Calculated properties

An ordered monolayer of the carboxylic acid C13H10O2 (R-COOH → RCOO* + ½ H2, R = biphenyl-4-yl) on bare Co(0001) (3.17 molecules per nm², 1 per cell) was studied in rev-vdW-DF2 (remark: this kind of calculation missed its lab check), where its monolayer thickness d between the uppermost atoms of the uncoated substrate and of the molecules, neglecting H equals 8.7 Å. Within HSE06-D3(BJ) on r2SCAN+rVV10 geometries, one N2 molecule on free-standing monolayer h-BN with a 16-atom hole (four rings, fused as in pyrene) whose 10 rim atoms each carry one H (the relaxed defect's two sides differ, and one is called the upper, in its physisorption well on the upper side) is found to have a calculated band gap at Γ for a periodic sheet of 122 atoms of 5.10 eV. Within spin-polarized r2SCAN+rVV10 on geometries relaxed without spin, a shorted capacitor of wurtzite Al0.67Sc0.33N (0001) on Pt(111) and under Zr-ended ZrN(111) (8 cation planes thick, ordered alloy with zigzag chains of the rarer cation, fcc Pt and rock-salt ZrN strained to fit the film, abrupt single-domain model, at the top electrode) (remark: the same calculation in r2SCAN+rVV10 missed its lab check; includes any change in the interface's bonding) is found to have an n-type Schottky barrier for P away from the electrode relative to P toward it of 0.59 eV. Within DFT (r2SCAN), a vacancy of As next to interstitial H in zinc-blende AlAs in F-43m (charge 0, C2v symmetry, local vibrational mode: the 6th highest of 7, mostly of atoms other than the defect's H, in a phonon gap) (remark: its lab check passed, but had no case like this; the cell may be too small; may depend on the cell's size and k-points) is found to have a harmonic frequency of 274 cm^-1. An O atom (bonded to 1 In, 1 Ga and 1 Zn; 2.62 Å from the defect) at an O vacancy with one H 2.8 Å away (charge -1; as H on metal; the missing O was bonded to 2 Ga and 2 Zn; the metals nearest to the vacant site are Ga at 1.5 Å, Ga at 1.6 Å, Zn at 2.5 Å, Zn at 2.8 Å and Ga at 3.6 Å) in amorphous InGaZnO4 with a low mass density of 5.24 g cm⁻³ was studied in DFT (r2SCAN) (remark: such values missed their lab check; a learned potential made the glass; metals trap two of the electrons, and in HSE06 such forms are almost never as stable as charge +1), where its oxygen-17 quadrupolar coupling C_Q equals 5.28 MHz and its asymmetry parameter η of the electric field gradient tensor equals 0.47. Within r2SCAN+rVV10, a Cl atom (in Cl3Hf; bonded to Hf; one of 3 alike) of reacted HfCl4 (split into Cl3Hf (on F) and Cl (on Al)) on fluorinated α-Al2O3(1-102) bearing 8.2 terminal F and 8.2 bridging F per nm² (surface coverage 0.82 nm⁻²) (remark: the surface is metastable, as it has a lower form; other products may be lower) is found to have a Cl-Hf bond distance of 2.29 Å and a height z (z = 0 at the top heavy atom of the adsorbate-free surface) of 2.3 Å. Within transition-state theory on RPBE with r2SCAN+rVV10's prefactor, Bi_1 on Ru(0001) (remark: the same calculation in r2SCAN+rVV10 missed its lab check on barriers) is found to have a single-path hopping rate in the most favorable direction at 25 °C of 2.7e+10 s⁻¹. Within binary-encounter-Bethe (BEB) theory on G0W0 levels//ωB97X-D3(BJ), gaseous CrO2I2 (name: diiododioxochromium) (remark: not checked against measurements) is found to have a peak total electron-impact ionisation cross-section of 16.3 Å² and an electron energy E_max at peak ionization cross section of 68 eV.